Calculated properties

CuGaTe2 [R-3m]
functional: PBEsol
energy of formation: -0.06 eV/atom
observed: CuGaTe2 (I-42d): formation enthalpy -168.2 kJ/mol

RuNiSi₄ (ruthenium nickel silicide) [P4/mmm], (101) surface, slab thickness = 15.9 Å
functional: r2SCAN+rVV10
remark: doubtful: the cells may differ in a second way, such as a distortion that only some of them made, so their differences needn't come from the stated change
surface energy: 1.40 J/m2

ordered Ta₀.₅Nb₀.₅C [P6̄m2], W_Ta center, 1 out of 8
functional: PET-OMAD-S (machine-learned potential)
substitution energy: 1.24 eV

TaNbMoP₃ (tantalum niobium molybdenum phosphide) [Amm2]
functional: SevenNet-0 (machine-learned potential)
energy of formation: -0.84 eV/atom

TiSiC₂ [P6₃mc], N_C center (next to 1 Si and 3 Ti), 1 out of 16
functional: PBEsol
lattice constant a: 3.214 Å
lattice constant c: 10.28 Å
mean distance from the doped site to its 4 nearest neighbours: 1.924 Å
change in volume per atom: -0.542 %

Mg₂ZnO₃ (magnesium zinc oxide) [Immm], As_O center (site 1 of 2), doped with 16.7% arsenic
functional: PBE
lattice constant a: 3.656 Å
lattice constant b: 3.983 Å
lattice constant c: 10.70 Å
mean distance from the doped site to its 6 nearest neighbours: 2.767 Å
change in volume per atom: 32.43 %

Ag5Al [P2/m]
functional: LDA
volume: 16.1 Å³/atom

WMoTe4 [C2/m]
functional: rev-vdW-DF2
remark: doubtful
mean electron mass: 0.48 m_e

Si₂GeO₆ [C2]
functional: WC
remark: doubtful
hole mass (harmonic mean over directions): 3.236 m_e

ordered Cd₀.₂₅Mg₀.₇₅S₀.₇₅Se₀.₂₅ [R3m]
functional: LDA
calculated band gap: 2.15 eV

beta-gallium monoselenide, two-dimensional structure, 2-layer
functional: HSE06@PBE
electron affinity: 3.60 eV
observed: GaSe (phase not stated): electron affinity 3.35 eV

wurtzite germanium carbide (101̄0), H-terminated 11.2 Å slab
functional: PBEsol
ionization energy: 4.38 eV

Cu-Zn compound Cu₂Zn [I4/mmm]
functional: PBEsol
lattice constant a: 2.633 Å
lattice constant c: 10.45 Å
density: 8.830 g/cm³
mean distance to the nearest neighbour: 2.536 Å
shortest distance between two atoms: 2.524 Å

Cu2O [Pn-3m], (111) surface, 7.3 Å film
functional: PBE+U
remark: doubtful: it includes the strain energy of another functional's geometry
surface energy: 0.70 J/m2

CuPt-ordered GaP₀.₅As₀.₅ (112̄0), slab thickness = 4.0 Å
functional: PBEsol+D3
electron affinity: 3.71 eV

BiSbTe₃, Sn_Sb center in a sheet, 1 out of 4
functional: PBEsol
work function: 4.93 eV

CdZn₂O₃ (cadmium zinc oxide) [C2], (100) surface, slab thickness = 5.1 Å
functional: MACE-MPA-0 (machine-learned potential)
surface energy: 0.82 J/m2

AlB6N7 [R3], C substituting for N (site 2 of 3), 1 in 28
functional: vdW-DF-cx
net spin moment of the cell: 1 μB
largest spin moment on one atom: 0.494 μB

Si₃GeSn₂ (100) [Imm2], H-terminated 8.2 Å slab
functional: HSE06
calculated band gap: 1.57 eV

ordered Hf₀.₅Zr₀.₅SiO₄ [I4̄], In_Si center (site 1 of 2), 1 out of 4
functional: RPBE
remark: doubtful
net spin moment of the cell: 0.004 μB
largest spin moment on one atom: 0.001 μB

Co₂NiSi₆ (cobalt nickel silicide) [P3̄m1], neutral Si_Co center, calculated in a cell of 36 atoms
functional: r2SCAN
density of states within about 0.4 eV of the Fermi level: 0.197 states/eV per atom

IrTeSe [Cm]
functional: PET-OMat-S (machine-learned potential)
energy of mixing from IrTe2 and IrSe2 in the C2/m structure: 14.80 meV/atom

HfZr3Se8 [C222]
functional: PBEsol
remark: doubtful: it includes the strain energy of another functional's geometry
energy of formation: -1.19 eV/atom

rock-salt HfC [Fm-3m], (110) surface, 11.3 Å film
functional: PBE
remark: doubtful: it includes the strain energy of another functional's geometry
surface energy: 3.64 J/m2
observed: HfC (phase not stated): mean surface energy 2.13 J/m² (1723 K, multiphase equilibrium)

Fe-Co-Ti compound FeCoTi₂ [Fm3̄m]
functional: EAM (force field)
shear modulus (Hill average): 44.35 GPa
Young's modulus (Hill average): 120.1 GPa
energy of mixing from FeTi and CoTi in the Pm-3m structure: -13.28 meV/atom
Poisson's ratio (Hill average): 0.353
longitudinal speed of sound in a polycrystal: 5.622 km/s
transverse speed of sound in a polycrystal: 2.677 km/s

HfZrTi₄N₆ (hafnium zirconium titanium nitride) [C2/m], neutral Vac_Ti center (site 1 of 2), calculated in a cell of 24 atoms
functional: r2SCAN+SOC
density of states within about 0.4 eV of the Fermi level: 0.335 states/eV per atom

rock-salt hafnium(III) nitride [Fm3̄m]
functional: PBE
lattice constant a: 4.548 Å
density: 13.59 g/cm³
mean distance to the nearest neighbour: 2.274 Å
shortest distance between two atoms: 2.274 Å
observed: a = 4.518 Å (fcc), density 14 g/cm³

PbSiGe₂ (112̄0) [P3m1], slab thickness = 8.3 Å
functional: r2SCAN
remark: doubtful: it includes the strain energy of another functional's geometry
surface energy: 0.71 J/m2

SnHf₂O₆ (tin hafnium oxide) [C222]
functional: SevenNet-l3i5 (machine-learned potential)
volume: 25.0 Å³/atom

ordered W₀.₆Mo₀.₄Si₂ [C2/m], neutral Vac_Si center (next to 1 Mo, 5 Si and 4 W), calculated in a cell of 30 atoms
functional: PBEsol
density of states within about 0.4 eV of the Fermi level: 0.341 states/eV per atom

PdNi3Si4 [P21/m], (010) surface, 5.1 Å film
functional: r2SCAN
density of states within about 0.2 eV of the Fermi level: 0.451 states/eV per atom

In₂AlAs₃ (indium aluminum arsenide) [I4̄m2], (100) surface, slab thickness = 4.3 Å
functional: LDA
remark: doubtful: it includes the strain energy of another functional's geometry
surface energy: 0.60 J/m2